compound	symmetry	case	functional	result
Cu6InSi	Pmm2	neutral H interstitial (H_i), 32-atom simulation cell	r2SCAN+D3(BJ)-ATM	mean density of states in a window of roughly ±0.4 eV centred on E_F 0.255 states/eV per atom
NbWCr2	P4/mmm	Hf replacing W (HfW), sublattice concentration 1/8	SG4	mean density of states in a window of roughly ±0.4 eV centred on E_F 0.738 states/eV per atom
Ca3Au2Ga7	C2/m	Sc replacing Ca (ScCa) (16-fold site), sublattice concentration 1/9	r²SCAN	mean density of states in a window of roughly ±0.4 eV centred on E_F 0.335 states/eV per atom
MnFe14Co	Cmmm	neutral Fe vacancy (VFe) (site 3 of 6), 32-atom simulation cell	GGA-PBEsol	mean density of states in a window of roughly ±0.4 eV centred on E_F 1.071 states/eV per atom; spin polarization P close to the Fermi level 26.71 %; net magnetic moment of the simulation cell (spin only) 63.27 μ_B; largest on-site spin moment 2.301 μ_B
RuCu3Al8	Pm-3m	-	HSE12s	mean density of states in a window of roughly ±0.4 eV centred on E_F 0.320 states/eV per atom
Sr3PtAl3Sn2	P-62m	-	r2SCAN-L	mean density of states in a window of roughly ±0.4 eV centred on E_F 0.445 states/eV per atom
NbIr	P4/mmm	Lu substituting for Nb, 25% Lu	SCAN	mean density of states in a window of roughly ±0.4 eV centred on E_F 0.785 states/eV per atom
BaMnAl3	Pm-3m	-	GGA-PBEsol	mean density of states in a window of roughly ±0.4 eV centred on E_F 0.448 states/eV per atom
Ag5Cu3	R-3m	Pd replacing Ag (PdAg) (site 2 of 3), sublattice concentration 1/20	GGA-PBEsol	mean density of states in a window of roughly ±0.4 eV centred on E_F 0.277 states/eV per atom
CoNi4Si10	C2/m	neutral Co antisite on the Si site (CoSi) (site 3 of 5), 45-atom simulation cell	GGA-PBEsol	mean density of states in a window of roughly ±0.4 eV centred on E_F 0.310 states/eV per atom; spin polarization P close to the Fermi level -9.57 %; net magnetic moment of the simulation cell (spin only) 1.197 μ_B; largest on-site spin moment 0.877 μ_B
Mg3Lu4Co2	P2/m	-	optB88-vdW	mean density of states in a window of roughly ±0.4 eV centred on E_F 0.853 states/eV per atom
tungsten diphosphide	Cmc21	Li replacing W (LiW), x_Li = 25%	GGA-PBEsol	mean density of states in a window of roughly ±0.4 eV centred on E_F 0.251 states/eV per atom